{"formula": "Sr3Al2N4", "sg": "Pnna", "xc": "r²SCAN", "phonon contribution to the Helmholtz free energy (T = 50 K) [meV per atom]": 63, "phonon contribution to the Helmholtz free energy (T = 100 K) [meV per atom]": 61, "phonon contribution to the Helmholtz free energy (T = 200 K) [meV per atom]": 50, "phonon contribution to the Helmholtz free energy (T = 298 K) [meV per atom]": 32, "phonon contribution to the Helmholtz free energy (T = 600 K) [meV per atom]": -62, "phonon contribution to the Helmholtz free energy (T = 1000 K) [meV per atom]": -241}
{"formula": "PdB2S4O16", "sg": "P-1", "xc": "r2SCAN+rVV10", "phonon contribution to the Helmholtz free energy (T = 50 K) [meV per atom]": 108, "phonon contribution to the Helmholtz free energy (T = 100 K) [meV per atom]": 107, "phonon contribution to the Helmholtz free energy (T = 200 K) [meV per atom]": 99, "phonon contribution to the Helmholtz free energy (T = 298 K) [meV per atom]": 87, "phonon contribution to the Helmholtz free energy (T = 600 K) [meV per atom]": 21, "phonon contribution to the Helmholtz free energy (T = 1000 K) [meV per atom]": -116}